Simulation summary

NBT (NaBiTi2O6) (R3, no. 146), +2.4% equibiaxial strain in (0001); PBEsol; energy relative to the unstrained structure 12.64 meV per atom; average in-plane stress (σxx + σyy)/2 (tensile > 0) 7.274 GPa
TiCu2Al (P63/mmc), +0.75% biaxial strain in the (0001) plane; EAM (force field); energy relative to the unstrained structure 0.921 meV per atom; average in-plane stress (σxx + σyy)/2 (tensile > 0) 1.236 GPa
Sr2CaBr6 (C2/m, no. 12), ε_[001] = +1.5%, uniaxial; r2SCAN+D3(BJ); energy relative to the unstrained structure 0.650 meV per atom; uniaxial stress (tension positive) 0.460 GPa
LaAg2O4 (I41/a, no. 88), -0.75% equibiaxial strain in (001); SG4; energy relative to the unstrained structure 0.921 meV per atom; average in-plane stress (σxx + σyy)/2 (tensile > 0) -1.241 GPa
Ga4BPAs4 (Imm2, no. 44), +2% equibiaxial strain in (100); PBEsol; energy relative to the unstrained structure 8.786 meV per atom; average in-plane stress (σxx + σyy)/2 (tensile > 0) 3.421 GPa
ordered HgS0.4Te0.6 (I-4m2, no. 119), [001]–[110] shear strain: +3.38%; Stillinger-Weber (force field); energy relative to the unstrained structure 2.238 meV per atom; shear stress 0.710 GPa
blue gold (AuIn2), [001]–[110] shear strain: +3.6%; HISS (remark: doubtful); energy relative to the unstrained structure 3.177 meV per atom
YZnAl (P63/mmc, no. 194), -3.6% biaxial strain parallel to (0001), zero out-of-plane strain; SevenNet-0 (machine-learned potential); energy relative to the unstrained structure 33.17 meV per atom; average in-plane stress (σxx + σyy)/2 (tensile > 0) -7.739 GPa
Ru2CoPt4Cu (P4/mmm, no. 123), -1.5% equibiaxial strain in (001); PET-OMat-S (machine-learned potential); energy relative to the unstrained structure 7.028 meV per atom; average in-plane stress (σxx + σyy)/2 (tensile > 0) -5.558 GPa
La5ZnPb3 (P63/mcm, no. 193), -0.8% equibiaxial strain in (0001); PET-OMAD-S (machine-learned potential); energy relative to the unstrained structure 1.164 meV per atom; average in-plane stress (σxx + σyy)/2 (tensile > 0) -0.767 GPa
WFeB2 (Pnma, no. 62), ε_[001] = +2%, uniaxial; PET-OMat-S (machine-learned potential); energy relative to the unstrained structure 3.531 meV per atom; uniaxial stress (tension positive) 5.476 GPa
ordered Mg0.25Hg0.75Se0.75Te0.25 (P3m1, no. 156), +3% biaxial strain parallel to (11-20), zero out-of-plane strain; MS0; energy relative to the unstrained structure 16.14 meV per atom; average in-plane stress (σxx + σyy)/2 (tensile > 0) 2.791 GPa
lutetium trifluoride (LuF3) (Pm-3m, no. 221), ε_[001] = -1.2%, uniaxial; MACE-MPA-0 (machine-learned potential); energy relative to the unstrained structure 1.816 meV per atom; uniaxial stress (tension positive) -2.571 GPa
rutile stannic oxide (P42/mnm, no. 136), [110]–[001] shear strain: +2.25%; rigid-ion Morse (force field); energy relative to the unstrained structure 2.372 meV per atom; shear stress 2.822 GPa
Cu2HfSSe2 (C2/m, no. 12), ε_[010] = -2.4%, uniaxial; BEEF-vdW; energy relative to the unstrained structure 3.494 meV per atom; uniaxial stress (tension positive) -2.172 GPa
Mg2RhCuO6 (R3, no. 146), ε_[11-20] = +1%, uniaxial; PBEsol; energy relative to the unstrained structure 0.514 meV per atom; uniaxial stress (tension positive) 1.787 GPa
Zr3Ir2Cu (Cmmm), -4.5% uniaxial strain along [001], other dimensions held; PBEsol (remark: doubtful); energy relative to the unstrained structure 29.68 meV per atom
Hf2PtS2Se4 (Cm, no. 8), ε_[001] = -2%, uniaxial; r2SCAN+D3(BJ); energy relative to the unstrained structure 0.631 meV per atom; uniaxial stress (tension positive) -0.378 GPa
Ti4NiAg (P4/mmm), +2% biaxial strain in the (110) plane; EAM (force field); energy relative to the unstrained structure 4.848 meV per atom; average in-plane stress (σxx + σyy)/2 (tensile > 0) 2.211 GPa
Sc5PSe4 (I4/m, no. 87), ε_[100] = -0.8%, uniaxial; MACE-MPA-0 (machine-learned potential); energy relative to the unstrained structure 0.513 meV per atom; uniaxial stress (tension positive) -1.025 GPa
AgAlS2 (Pna21), +1.5% uniaxial strain along [001]; r2SCAN; energy relative to the unstrained structure 1.266 meV per atom; uniaxial stress (tension positive) 1.285 GPa
ordered In0.25Al0.5Ga0.25Sb0.75As0.25 (Pm, no. 6), +2% biaxial strain parallel to (001), zero out-of-plane strain; SevenNet-l3i5 (machine-learned potential); energy relative to the unstrained structure 7.113 meV per atom; average in-plane stress (σxx + σyy)/2 (tensile > 0) 1.810 GPa
In4PbGe3Te4 (Pm, no. 6), +2.25% equibiaxial strain in (001); HSE06+D3(BJ) (remark: doubtful); energy relative to the unstrained structure 5.861 meV per atom
Pd2In3 (P-3m1, no. 164), -2.4% equibiaxial strain in (0001); PBEsol (remark: doubtful); energy relative to the unstrained structure 15.01 meV per atom
PtCoCu6 (P4/mmm), +1.6% biaxial strain in the (001) plane; PET-OMat-S (machine-learned potential); energy relative to the unstrained structure 1.964 meV per atom; average in-plane stress (σxx + σyy)/2 (tensile > 0) 1.470 GPa
C22H18N4O6S2 (P21/c), +1% uniaxial strain along [100]; MACE-MPA-0+D3(BJ) (machine-learned potential); energy relative to the unstrained structure 0.141 meV per atom; uniaxial stress (tension positive) 0.417 GPa
brookite titania, [001]–[010] shear strain: +3.38%; r2SCAN; energy relative to the unstrained structure 3.762 meV per atom; shear stress 3.290 GPa
Fe5Pt4Ni (P4/mmm), +1.5% uniaxial strain along [001], other dimensions held; HSE06 (remark: doubtful); energy relative to the unstrained structure 2.747 meV per atom
Hf3Zr3PtSb2 (P-62m, no. 189), +2% equibiaxial strain in (0001); PBEsol (remark: doubtful); energy relative to the unstrained structure 12.26 meV per atom
K2CdTiO4 (I-4, no. 82), [001]–[110] shear strain: +2.25%; MACE-MPA-0+D3(BJ) (machine-learned potential); energy relative to the unstrained structure 0.670 meV per atom; shear stress 0.534 GPa
C2H4S2 (Pna21, no. 33), [010]–[100] shear strain: +0.75%; rVV10 (remark: doubtful: the cell may not be fully relaxed); energy relative to the unstrained structure 0.009 meV per atom
Co2FeAl (Fm-3m, no. 225), +2.4% biaxial strain parallel to (110), zero out-of-plane strain; EAM (force field); energy relative to the unstrained structure 15.51 meV per atom; average in-plane stress (σxx + σyy)/2 (tensile > 0) 7.593 GPa